r²SCAN gives tetragonal Ba<sub>2</sub>Mg<sub>4</sub>Zn<sub>3</sub>In (P-4m2) an electronic DOS at the Fermi energy of 0.53 per eV per atom.
r2SCAN+rVV10 predicts that hexagonal ordered Ba<sub>0.5</sub>Ca<sub>0.5</sub>Se (P6<sub>3</sub>/mmc) has a principal EFG component V<sub>zz</sub> at the Ba site of -9.59 ×10²¹ V/m², an asymmetry parameter η of the Ba EFG tensor of 0.00, an absolute value of the nuclear quadrupole coupling constant of barium of 54.7 MHz, a Ba NQR frequency ν<sub>NQR</sub> (highest line) of 27.4 MHz, a principal EFG component V<sub>zz</sub> at the Ca site of 0.43 ×10²¹ V/m² and an asymmetry parameter η of the Ca EFG tensor of 0.00.
r²SCAN gives cubic SnReF<sub>6</sub> (Fm-3m) a site-averaged Re spin moment (incl. induced contributions) of 3 μB.
HSE predicts that orthorhombic CsNaTiF<sub>6</sub> (Pbcm) has a calculated lowest direct bandgap of 7.06 eV and a calculated E<sub>g</sub> (with SOC) of 7.05 eV.
r2SCAN+U gives monoclinic SrLaNiRuO<sub>6</sub> (Pc) an electron density-of-states effective mass of 7.9 m_e, an effective conduction band density of states (300 K) of 5.6e+20 per cm³, a splitting between the lowest CB and the next like-spin CB of 0.00 eV, a hole effective mass of 8.0 m_e, a m<sub>h</sub>* (DOS) of 10 m_e and a N<sub>V</sub> (300 K) of 8e+20 per cm³.
r2SCAN+U+rVV10 gives monoclinic CrF<sub>5</sub> (C2/c) an average Bader charge of Cr of 2.47 e and an average Bader charge of F of -0.49 e.
r2SCAN+rVV10 predicts that orthorhombic La<sub>2</sub>SnTe<sub>5</sub> (Pbam) has a V/N of 31.5 Å3/atom.
r2SCAN+U gives monoclinic CaMoF<sub>5</sub> (P2<sub>1</sub>/c) a calculated dE_g^dir/d ln V of -1.93 eV, a volume scaling exponent of the magnetic moment of 0.01 and a bulk modulus B of 36.0 GPa.